Computed values

At the r²SCAN level, Pd8In2S (space group #71) shows a mean Bader charge (Pd) of -0.16 e, a mean Bader charge (In) of 0.83 e and a mean Bader charge (S) of -0.36 e. According to r2SCAN+rVV10, GeSeBr (space group #12) has a mean Bader charge (Ge) of 0.91 e, a mean Bader charge (Se) of -0.50 e and a mean Bader charge (Br) of -0.41 e. At the r²SCAN level, Bi3TaO7 (space group #20) shows a mean Bader charge (Bi) of 1.98 e, a mean Bader charge (Ta) of 3.02 e and a mean Bader charge (O) of -1.28 e. According to r²SCAN, CaTiPt2Ga2 (space group #164) has a mean Bader charge (Ca) of 1.45 e, a mean Bader charge (Ti) of 1.52 e, a mean Bader charge (Pt) of -1.65 e and a mean Bader charge (Ga) of 0.17 e. According to r²SCAN, Sc3ZnGa (space group #63) has a mean Bader charge (Sc) of 1.17 e, a mean Bader charge (Zn) of -1.42 e and a mean Bader charge (Ga) of -1.83 e. According to r²SCAN, Ni2Zn (space group #12) has a mean Bader charge (Ni) of -0.13 e and a mean Bader charge (Zn) of 0.25 e. According to r2SCAN+U, Rb2Pu3VO12 (space group #12) has a mean Bader charge (Rb) of 0.92 e, a mean Bader charge (Pu) of 2.68 e, a mean Bader charge (V) of 2.39 e and a mean Bader charge (O) of -1.02 e. At the r²SCAN level, Sc2TaB6 (space group #191) shows a mean Bader charge (Sc) of 1.57 e, a mean Bader charge (Ta) of 1.50 e and a mean Bader charge (B) of -0.77 e.